DFT results

r2SCAN+rVV10 gives GaO (Imm2, orthorhombic) a net spin moment of 0.00 μB/atom.

DFT-r2SCAN predicts that Rb2CdGeSe4 (Fddd) has a net spin moment of 0.00 μB/atom.

r2SCAN+rVV10 gives Tb2FeSi2 (C2/m) (remark: 4f moments left out) a net spin moment of 0.00 μB/atom.

DFT-PBEsol gives Co5TiSc2B2 (P4/mbm, tetragonal) a net spin moment of 0.00 μB/atom.

r2SCAN+U predicts that MnNiTb2O6 (P21/c, monoclinic) (remark: 4f moments left out) has a net spin moment of 0.50 μB/atom.

DFT-r2SCAN predicts that ReY2C2 (Pnma, orthorhombic) has a net spin moment of 0.00 μB/atom.

r2SCAN+rVV10 predicts that WY6O12 (R-3, rhombohedral) has a net spin moment of 0.00 μB/atom.

DFT-PBEsol predicts that ScZrN2 (P4/mmm) has a net spin moment of 0.00 μB/atom.

DFT-r2SCAN gives AlBaNaH6 (F-43m, cubic) a net spin moment of 0.00 μB/atom.

r2SCAN+rVV10 predicts that Sc5GeAs2 (Pnma, orthorhombic) (remark: the magnetic order is undecided) has a net spin moment of 0.10 μB/atom.

DFT-r2SCAN gives C15 Ir2Sc (Fd-3m, cubic) a net spin moment of 0.00 μB/atom.

r2SCAN+rVV10 predicts that hexagonal close-packed Zr has a net spin moment of 0.00 μB/atom.

DFT-r2SCAN predicts that InNi4 (I4/m, tetragonal) has a net spin moment of 0.32 μB/atom.

DFT-r2SCAN gives ZrCu (Cm) (remark: the magnetic order is undecided) a net spin moment of 0.05 μB/atom.

DFT-r2SCAN gives Sc2Se2S (C2/m) a net spin moment of 0.00 μB/atom.

r2SCAN+rVV10 gives CrOF (Pmmn, orthorhombic) a net spin moment of 0.00 μB/atom.

DFT-r2SCAN gives Hf3Co2In3 (P-62m) a net spin moment of 0.00 μB/atom.

r2SCANh gives InNaTe2 (I4/mcm, tetragonal) a net spin moment of 0.00 μB/atom.

optB86b-vdW gives HgSb4Te7 (P-3m1, trigonal) a net spin moment of 0.00 μB/atom.

DFT-r2SCAN predicts that Ga2Ni4Ti3 (P-3m1, trigonal) has a net spin moment of 0.00 μB/atom.

DFT-r2SCAN predicts that ZrGd3O (Pm-3m, cubic) has a net spin moment of 0.00 μB/atom.

r2SCAN+rVV10 predicts that Sb3Se2 (R-3m, rhombohedral) has a net spin moment of 0.00 μB/atom.

DFT-PBEsol predicts that HfMoGe (Pnma) has a net spin moment of 0.00 μB/atom.

DFT-r2SCAN gives Ti4LiN4 (I4/m, tetragonal) a net spin moment of 0.00 μB/atom.

r2SCANh gives Ba2ZnN2 (I4/mmm) a net spin moment of 0.00 μB/atom.

DFT-r2SCAN predicts that thortveitite (Sc2Si2O7) (C2/m, monoclinic) has a net spin moment of 0.00 μB/atom.

DFT-r2SCAN gives W5TaY36O72 (P-1, triclinic) (remark: the magnetic order is undecided) a net spin moment of 0.01 μB/atom.

DFT-r2SCAN gives GaPd2Mg2 (Immm, orthorhombic) a net spin moment of 0.00 μB/atom.

r2SCANh predicts that ZrGa24In7N32 (P-43m, cubic) has a net spin moment of 0.00 μB/atom.

DFT-r2SCAN predicts that Zn7Ir2Ba3 (I4/mmm, tetragonal) has a net spin moment of 0.00 μB/atom.

DFT-r2SCAN gives Ta3Tb2Si4 (P21/c, monoclinic) (remark: 4f moments left out) a net spin moment of 0.00 μB/atom.

DFT-PBEsol gives Zr4AlN3 (P63/mmc, hexagonal) a net spin moment of 0.00 μB/atom.